Relaxed structures from a DFT study of B on Si's site at the Frank partial of vacancy type in Si (Fd-3m)

They can include metastable forms and reference structures, such as a clean host or a free molecule. Learned potentials proposed many of the starting structures, and made any amorphous part.

The defect in the dipole's cell (BSi615, net moment 0.7 μB), relaxed in r2SCAN:
616
Lattice="21.269 -20.057 -2.2998 19.0102 20.057 1.6686 0 0 15.3992" pbc="T T T"
Si 31.858 -7.04 -0.556
Si 34.038 -6.042 -0.59
Si 34.046 -3.648 -0.615
Si 29.585 -3.122 -0.611
Si 36.282 -2.788 -0.623
Si 22.998 -13.378 -0.362
Si 23.029 -11.024 -0.365
Si 29.713 -10.581 -0.448
Si 25.256 -10.146 -0.395
Si 25.288 -7.784 -0.393
Si 20.734 -7.293 -0.357
Si 27.473 -6.767 -0.43
Si 20.729 -4.986 -0.35
Si 27.497 -4.382 -0.409
Si 22.927 -4.204 -0.359
Si 18.598 -1.136 -0.361
Si 18.441 -17.278 -0.34
Si 20.715 -16.522 -0.348
Si 20.743 -14.171 -0.342
Si 16.183 -13.327 -0.303
Si 16.198 -10.964 -0.295
Si 18.479 -10.342 -0.329
Si 18.496 -8.023 -0.336
Si 14.017 -6.886 -0.294
Si 14.035 -4.55 -0.329
Si 16.341 -4.171 -0.342
Si 22.76 -1.922 -0.276
Si 11.757 -9.727 -0.196
Si 11.727 -7.336 -0.164
Si 24.868 -1.097 -0.206
Si 7.359 -6.06 -0.085
Si 7.393 -3.64 -0.044
Si 9.662 -2.89 -0.048
Si 2.823 -0.381 0.041
Si 24.817 1.168 -0.025
Si 27.102 1.379 0.045
Si 7.316 0.443 0.128
Si 9.552 -0.346 0.242
Si 30.723 0.363 1.083
Si 32.96 -0.426 1.193
Si 30.726 -3.87 1.323
Si 32.911 -2.861 1.308
Si 13.178 -1.368 1.276
Si 39.706 -0.381 1.302
Si 37.458 0.394 1.278
Si 30.718 -6.303 1.37
Si 15.456 -1.139 1.436
Si 30.615 2.892 1.369
Si 32.883 3.648 1.364
Si 32.918 6.066 1.406
Si 26.37 -13.246 1.536
Si 26.397 -10.868 1.524
Si 28.576 -9.863 1.483
Si 28.611 -7.471 1.478
Si 24.12 -7.125 1.539
Si 26.292 -3.82 1.542
Si 15.438 1.127 1.53
Si 28.549 7.332 1.486
Si 28.519 9.724 1.518
Si 21.865 -17.286 1.574
Si 24.122 -16.485 1.567
Si 17.32 -14.126 1.613
Si 24.144 -14.12 1.56
Si 19.596 -13.422 1.588
Si 19.624 -11.082 1.59
Si 21.876 -10.309 1.564
Si 15.102 -10.105 1.638
Si 21.896 -7.976 1.564
Si 15.102 -7.759 1.626
Si 17.393 -7.245 1.592
Si 17.418 -4.946 1.583
Si 24.12 -4.797 1.557
Si 19.636 -4.223 1.578
Si 12.965 -3.657 1.594
Si 19.61 -1.917 1.572
Si 21.748 -1.139 1.644
Si 17.548 1.948 1.608
Si 26.256 6.895 1.61
Si 21.801 10.347 1.649
Si 24.082 10.972 1.614
Si 24.094 13.335 1.623
Si 12.827 -10.665 1.71
Si 21.783 1.165 1.712
Si 23.955 4.088 1.698
Si 17.362 4.226 1.681
Si 12.777 4.425 1.739
Si 26.241 4.564 1.655
Si 19.564 4.998 1.677
Si 19.549 7.305 1.678
Si 14.993 7.809 1.714
Si 21.79 8.025 1.657
Si 15.023 10.169 1.714
Si 17.253 11.041 1.685
Si 17.281 13.394 1.681
Si 19.538 14.182 1.661
Si 19.566 16.534 1.667
Si 21.839 17.29 1.659
Si 8.413 -7.006 1.823
Si 10.657 -6.377 1.785
Si 10.661 -3.955 1.835
Si 26.035 -1.532 1.753
Si 12.802 6.804 1.753
Si 10.565 10.611 1.767
Si 3.979 -3.554 1.909
Si 6.25 -2.804 1.898
Si 3.998 2.804 1.942
Si 10.693 3.153 1.932
Si 6.232 3.668 1.934
Si 6.242 6.064 1.908
Si 8.419 7.068 1.876
Si 6.2 -0.388 2.027
Si 27.656 0.161 2.043
Si 3.962 0.409 1.978
Si 23.971 1.803 2.031
Si 10.571 0.685 2.224
Si 29.691 -0.64 2.958
Si 12.611 -0.115 3.144
Si 34.081 0.403 3.141
Si 34.046 -3.647 3.236
Si 29.579 -3.112 3.238
Si 36.283 -2.788 3.227
Si 36.318 -0.394 3.191
Si 31.858 -7.04 3.293
Si 34.038 -6.042 3.261
Si 34.03 2.817 3.271
Si 36.301 3.566 3.26
Si 29.592 3.927 3.338
Si 31.853 6.999 3.346
Si 29.713 -10.581 3.402
Si 27.475 -6.774 3.414
Si 27.502 -4.393 3.428
Si 16.451 -1.903 3.382
Si 29.607 6.356 3.385
Si 18.441 -17.278 3.509
Si 20.715 -16.522 3.502
Si 20.743 -14.171 3.508
Si 22.998 -13.378 3.487
Si 16.185 -13.323 3.545
Si 23.029 -11.025 3.484
Si 18.483 -10.335 3.52
Si 25.256 -10.148 3.454
Si 18.503 -8.014 3.513
Si 25.288 -7.787 3.455
Si 20.743 -7.277 3.492
Si 20.746 -4.964 3.498
Si 14.033 -4.552 3.52
Si 16.339 -4.173 3.507
Si 22.947 -4.168 3.489
Si 18.593 -1.138 3.486
Si 18.553 1.163 3.535
Si 14.232 1.586 3.452
Si 25.176 7.764 3.543
Si 25.17 10.109 3.532
Si 27.445 10.66 3.459
Si 16.201 -10.96 3.554
Si 14.015 -6.887 3.556
Si 22.805 -1.879 3.564
Si 24.841 -0.858 3.645
Si 20.701 1.922 3.601
Si 27.281 3.637 3.572
Si 13.976 3.871 3.639
Si 20.661 4.232 3.596
Si 16.166 4.82 3.616
Si 22.885 4.942 3.59
Si 16.16 7.147 3.631
Si 22.889 7.244 3.577
Si 18.388 7.992 3.607
Si 18.404 10.325 3.606
Si 13.883 10.89 3.645
Si 20.66 11.09 3.58
Si 13.908 13.267 3.633
Si 20.685 13.431 3.581
Si 16.137 14.137 3.609
Si 22.961 14.137 3.557
Si 16.157 16.5 3.601
Si 18.416 17.298 3.595
Si 11.757 -9.727 3.653
Si 11.726 -7.337 3.685
B 24.837 1.132 3.734
Si 11.667 7.501 3.691
Si 11.702 9.892 3.686
Si 7.359 -6.061 3.764
Si 7.393 -3.64 3.806
Si 9.662 -2.89 3.802
Si 26.825 1.376 3.841
Si 9.56 6.334 3.8
Si 2.824 -0.381 3.891
Si 0.576 0.393 3.867
Si 7.368 2.881 3.862
Si 9.549 3.901 3.851
Si 7.316 0.443 3.978
Si 9.552 -0.346 4.091
Si 30.727 0.369 4.93
Si 32.963 -0.423 5.041
Si 13.178 -1.368 5.127
Si 37.458 0.394 5.128
Si 30.717 -6.301 5.218
Si 30.724 -3.867 5.168
Si 32.91 -2.859 5.156
Si 39.706 -0.381 5.152
Si 30.617 2.897 5.221
Si 32.885 3.65 5.213
Si 28.575 -9.862 5.332
Si 28.611 -7.469 5.326
Si 15.457 -1.14 5.286
Si 32.92 6.068 5.254
Si 28.549 7.333 5.333
Si 21.865 -17.286 5.424
Si 24.122 -16.485 5.417
Si 24.144 -14.12 5.409
Si 19.596 -13.422 5.437
Si 26.37 -13.246 5.385
Si 19.623 -11.082 5.439
Si 26.397 -10.867 5.374
Si 21.876 -10.31 5.412
Si 21.896 -7.976 5.412
Si 17.395 -7.243 5.441
Si 24.119 -7.126 5.386
Si 17.418 -4.945 5.431
Si 24.119 -4.798 5.402
Si 19.636 -4.223 5.425
Si 26.29 -3.823 5.363
Si 12.965 -3.657 5.444
Si 19.609 -1.918 5.419
Si 15.44 1.126 5.383
Si 23.967 1.809 5.394
Si 28.519 9.725 5.365
Si 17.319 -14.126 5.462
Si 15.107 -10.1 5.487
Si 15.105 -7.755 5.475
Si 26.033 -1.534 5.533
Si 21.747 -1.141 5.474
Si 21.769 1.163 5.515
Si 17.551 1.947 5.457
Si 23.951 4.105 5.493
Si 17.362 4.225 5.53
Si 26.242 4.558 5.492
Si 19.564 4.999 5.52
Si 26.258 6.891 5.463
Si 19.549 7.306 5.527
Si 21.791 8.024 5.505
Si 21.802 10.346 5.5
Si 17.253 11.041 5.535
Si 24.082 10.972 5.465
Si 24.094 13.335 5.473
Si 17.282 13.393 5.531
Si 19.538 14.182 5.511
Si 19.566 16.534 5.517
Si 21.839 17.29 5.509
Si 12.834 -10.655 5.56
Si 10.657 -6.377 5.635
Si 12.777 4.425 5.589
Si 12.803 6.803 5.603
Si 14.994 7.808 5.564
Si 15.024 10.168 5.564
Si 10.565 10.611 5.617
Si 8.413 -7.007 5.672
Si 10.661 -3.955 5.685
Si 6.25 -2.804 5.748
Si 8.419 7.068 5.726
Si 3.979 -3.554 5.759
Si 27.644 0.17 5.816
Si 3.963 0.409 5.828
Si 3.998 2.804 5.792
Si 10.694 3.152 5.782
Si 6.232 3.668 5.784
Si 6.242 6.064 5.758
Si 6.201 -0.388 5.878
Si 10.571 0.685 6.074
Si 29.677 -0.646 6.778
Si 36.319 -0.394 7.041
Si 12.611 -0.115 6.995
Si 34.081 0.404 6.99
Si 31.858 -7.039 7.141
Si 34.038 -6.042 7.11
Si 34.046 -3.647 7.084
Si 29.577 -3.113 7.083
Si 36.282 -2.788 7.076
Si 34.031 2.817 7.12
Si 36.301 3.567 7.109
Si 16.456 -1.9 7.231
Si 29.616 3.963 7.186
Si 29.621 6.382 7.234
Si 31.865 7.013 7.196
Si 22.998 -13.378 7.337
Si 23.028 -11.024 7.333
Si 29.713 -10.581 7.251
Si 25.255 -10.146 7.303
Si 25.287 -7.785 7.303
Si 20.734 -7.294 7.342
Si 27.472 -6.765 7.258
Si 20.729 -4.986 7.348
Si 27.494 -4.381 7.266
Si 22.926 -4.204 7.338
Si 18.599 -1.136 7.334
Si 14.231 1.585 7.303
Si 27.445 10.659 7.308
Si 18.441 -17.278 7.359
Si 20.714 -16.522 7.351
Si 20.743 -14.171 7.357
Si 16.184 -13.325 7.395
Si 16.198 -10.963 7.404
Si 18.48 -10.341 7.37
Si 18.496 -8.022 7.363
Si 14.018 -6.884 7.406
Si 14.036 -4.549 7.37
Si 16.342 -4.17 7.356
Si 22.755 -1.923 7.406
Si 18.581 1.165 7.375
Si 20.734 1.932 7.43
Si 27.311 3.665 7.419
Si 20.656 4.236 7.443
Si 22.884 4.915 7.417
Si 22.896 7.223 7.416
Si 25.178 7.762 7.392
Si 25.171 10.107 7.381
Si 20.66 11.09 7.43
Si 20.685 13.431 7.431
Si 22.961 14.137 7.407
Si 18.417 17.297 7.445
Si 11.759 -9.723 7.503
Si 11.728 -7.334 7.535
Si 24.863 -1.098 7.478
Si 24.82 1.175 7.491
Si 13.977 3.871 7.489
Si 16.167 4.82 7.465
Si 16.161 7.147 7.481
Si 11.668 7.5 7.541
Si 18.389 7.992 7.456
Si 11.702 9.891 7.535
Si 18.404 10.324 7.456
Si 13.883 10.889 7.495
Si 13.909 13.267 7.483
Si 16.137 14.136 7.459
Si 16.158 16.5 7.451
Si 7.359 -6.06 7.614
Si 9.56 6.334 7.65
Si 7.393 -3.64 7.656
Si 9.663 -2.889 7.652
Si 2.823 -0.381 7.741
Si 0.575 0.393 7.717
Si 27.097 1.374 7.72
Si 7.368 2.881 7.712
Si 9.549 3.901 7.701
Si 7.317 0.443 7.829
Si 9.554 -0.345 7.942
Si 30.718 0.365 8.767
Si 32.958 -0.423 8.886
Si 30.725 -3.87 9.013
Si 32.909 -2.859 9.004
Si 13.181 -1.366 8.977
Si 39.706 -0.381 9.002
Si 37.458 0.394 8.978
Si 30.717 -6.302 9.066
Si 15.459 -1.139 9.136
Si 30.617 2.901 9.067
Si 32.886 3.65 9.063
Si 32.921 6.069 9.104
Si 26.37 -13.245 9.235
Si 26.397 -10.866 9.223
Si 28.574 -9.859 9.18
Si 28.608 -7.465 9.172
Si 24.12 -7.128 9.236
Si 26.303 -3.844 9.225
Si 15.451 1.127 9.226
Si 28.554 7.342 9.184
Si 28.521 9.731 9.216
Si 21.864 -17.286 9.274
Si 24.122 -16.485 9.267
Si 17.319 -14.126 9.312
Si 24.143 -14.12 9.259
Si 19.596 -13.422 9.287
Si 19.623 -11.083 9.289
Si 21.876 -10.311 9.263
Si 15.108 -10.099 9.337
Si 21.895 -7.978 9.262
Si 15.105 -7.754 9.325
Si 17.395 -7.243 9.291
Si 17.417 -4.945 9.282
Si 24.118 -4.8 9.253
Si 19.635 -4.225 9.277
Si 12.967 -3.655 9.294
Si 19.609 -1.919 9.27
Si 21.751 -1.147 9.331
Si 17.564 1.946 9.298
Si 26.251 4.56 9.345
Si 26.264 6.894 9.312
Si 21.796 8.014 9.347
Si 21.804 10.338 9.345
Si 24.082 10.971 9.314
Si 24.095 13.335 9.323
Si 12.835 -10.654 9.41
Si 26.059 -1.556 9.411
Si 21.712 1.155 9.383
Si 23.861 1.903 9.448
Si 17.363 4.223 9.379
Si 23.946 4.176 9.363
Si 12.778 4.424 9.44
Si 19.563 4.999 9.371
Si 19.551 7.306 9.376
Si 14.995 7.807 9.415
Si 15.024 10.168 9.415
Si 17.254 11.04 9.386
Si 17.282 13.393 9.381
Si 19.539 14.18 9.362
Si 19.567 16.532 9.368
Si 21.839 17.29 9.359
Si 8.414 -7.005 9.523
Si 10.658 -6.375 9.485
Si 10.663 -3.954 9.535
Si 12.803 6.803 9.454
Si 10.565 10.611 9.466
Si 3.979 -3.555 9.609
Si 6.25 -2.805 9.598
Si 3.998 2.804 9.642
Si 10.694 3.153 9.633
Si 6.232 3.668 9.633
Si 6.241 6.064 9.608
Si 8.418 7.069 9.576
Si 6.2 -0.388 9.727
Si 27.678 0.142 9.71
Si 3.962 0.409 9.678
Si 10.575 0.686 9.925
Si 29.712 -0.662 10.643
Si 12.618 -0.11 10.845
Si 34.077 0.403 10.838
Si 34.045 -3.646 10.933
Si 29.587 -3.126 10.936
Si 36.281 -2.788 10.925
Si 36.316 -0.394 10.889
Si 31.857 -7.039 10.991
Si 34.037 -6.042 10.959
Si 34.03 2.817 10.97
Si 36.301 3.566 10.959
Si 29.62 3.966 11.034
Si 31.867 7.014 11.046
Si 29.711 -10.577 11.101
Si 27.475 -6.776 11.113
Si 27.504 -4.396 11.128
Si 16.455 -1.901 11.082
Si 29.624 6.385 11.084
Si 18.441 -17.278 11.209
Si 20.714 -16.523 11.201
Si 20.743 -14.172 11.208
Si 22.998 -13.379 11.187
Si 16.185 -13.326 11.246
Si 23.028 -11.025 11.183
Si 18.48 -10.342 11.22
Si 25.255 -10.148 11.154
Si 18.496 -8.023 11.213
Si 25.288 -7.787 11.154
Si 20.734 -7.295 11.193
Si 20.728 -4.988 11.199
Si 14.035 -4.55 11.22
Si 16.341 -4.171 11.207
Si 22.926 -4.209 11.189
Si 18.598 -1.136 11.187
Si 18.557 1.165 11.237
Si 14.246 1.586 11.151
Si 25.178 7.763 11.243
Si 25.173 10.109 11.231
Si 27.446 10.662 11.159
Si 16.198 -10.963 11.254
Si 14.017 -6.885 11.256
Si 22.752 -1.929 11.264
Si 24.86 -1.106 11.335
Si 20.701 1.933 11.303
Si 27.316 3.673 11.275
Si 13.979 3.869 11.339
Si 20.654 4.239 11.295
Si 16.169 4.817 11.316
Si 22.875 4.946 11.292
Si 16.164 7.145 11.331
Si 22.891 7.246 11.279
Si 18.391 7.99 11.307
Si 18.406 10.323 11.306
Si 13.883 10.89 11.344
Si 20.663 11.081 11.28
Si 13.908 13.267 11.332
Si 20.687 13.424 11.281
Si 16.137 14.137 11.309
Si 22.961 14.137 11.256
Si 16.157 16.5 11.301
Si 18.416 17.298 11.294
Si 11.759 -9.723 11.353
Si 11.728 -7.334 11.385
Si 24.835 1.16 11.434
Si 11.667 7.501 11.39
Si 11.702 9.892 11.385
Si 7.36 -6.061 11.464
Si 7.393 -3.64 11.506
Si 9.663 -2.89 11.502
Si 9.559 6.335 11.5
Si 2.823 -0.381 11.591
Si 0.575 0.393 11.567
Si 27.114 1.383 11.585
Si 7.368 2.882 11.562
Si 9.548 3.902 11.55
Si 7.317 0.443 11.677
Si 9.553 -0.346 11.791
Si 30.728 0.364 12.627
Si 32.964 -0.424 12.74
Si 13.18 -1.366 12.826
Si 37.456 0.394 12.827
Si 30.718 -6.305 12.919
Si 30.728 -3.874 12.87
Si 32.911 -2.861 12.856
Si 39.705 -0.381 12.851
Si 30.618 2.901 12.918
Si 32.887 3.65 12.913
Si 28.574 -9.86 13.034
Si 28.609 -7.466 13.03
Si 15.458 -1.139 12.987
Si 32.921 6.069 12.955
Si 28.554 7.341 13.035
Si 21.864 -17.286 13.123
Si 24.122 -16.485 13.117
Si 24.143 -14.12 13.109
Si 19.596 -13.423 13.137
Si 26.37 -13.245 13.085
Si 19.623 -11.083 13.14
Si 26.397 -10.866 13.074
Si 21.876 -10.311 13.113
Si 21.896 -7.978 13.113
Si 17.394 -7.244 13.142
Si 24.121 -7.128 13.088
Si 17.417 -4.945 13.132
Si 24.119 -4.799 13.106
Si 19.635 -4.225 13.127
Si 26.305 -3.844 13.079
Si 12.966 -3.655 13.143
Si 19.611 -1.919 13.122
Si 15.45 1.127 13.087
Si 28.521 9.73 13.066
Si 17.319 -14.127 13.162
Si 15.107 -10.101 13.187
Si 15.105 -7.755 13.175
Si 21.753 -1.147 13.189
Si 21.712 1.155 13.241
Si 17.564 1.945 13.169
Si 17.363 4.223 13.232
Si 23.946 4.174 13.223
Si 26.25 4.561 13.202
Si 19.564 4.999 13.226
Si 26.264 6.895 13.163
Si 19.551 7.305 13.229
Si 21.796 8.013 13.216
Si 21.805 10.338 13.204
Si 17.253 11.04 13.235
Si 24.082 10.972 13.164
Si 24.095 13.335 13.172
Si 17.282 13.393 13.23
Si 19.539 14.18 13.209
Si 19.567 16.533 13.216
Si 21.839 17.29 13.209
Si 12.834 -10.656 13.26
Si 10.658 -6.376 13.335
Si 26.062 -1.556 13.268
Si 12.778 4.424 13.288
Si 12.803 6.803 13.302
Si 14.995 7.808 13.263
Si 15.024 10.168 13.263
Si 10.564 10.612 13.315
Si 8.413 -7.007 13.373
Si 10.662 -3.955 13.385
Si 6.25 -2.804 13.448
Si 23.859 1.903 13.375
Si 8.417 7.071 13.425
Si 3.979 -3.554 13.458
Si 3.962 0.409 13.527
Si 3.997 2.805 13.492
Si 10.694 3.152 13.482
Si 6.232 3.668 13.483
Si 6.241 6.066 13.458
Si 6.201 -0.388 13.577
Si 27.678 0.143 13.571
Si 10.57 0.684 13.773
Si 29.712 -0.66 14.498
Si 36.317 -0.394 14.741
Si 12.61 -0.115 14.693
Si 34.078 0.403 14.693
Si 34.029 2.816 14.822
Si 36.3 3.566 14.81
Si 16.455 -1.901 14.932
Si 29.616 3.96 14.886
Si 29.621 6.38 14.934
Si 31.865 7.012 14.896
Si 14.23 1.586 15
Si 27.445 10.659 15.01
Si 18.581 1.165 15.1
Si 27.311 3.669 15.131
Si 20.658 4.234 15.148
Si 22.896 7.221 15.142
Si 25.176 7.764 15.092
Si 25.17 10.109 15.08
Si 20.659 11.091 15.129
Si 20.685 13.431 15.13
Si 22.961 14.137 15.106
Si 18.416 17.297 15.143
Si 20.733 1.93 15.179
Si 13.977 3.871 15.189
Si 16.167 4.82 15.166
Si 22.888 4.912 15.171
Si 16.161 7.147 15.181
Si 11.667 7.501 15.239
Si 18.388 7.992 15.157
Si 11.701 9.892 15.234
Si 18.404 10.325 15.155
Si 13.883 10.89 15.193
Si 13.908 13.267 15.181
Si 16.137 14.137 15.158
Si 16.157 16.501 15.15
Si 9.559 6.335 15.348
Si 0.575 0.393 15.416
Si 7.368 2.882 15.411
Si 9.549 3.902 15.399
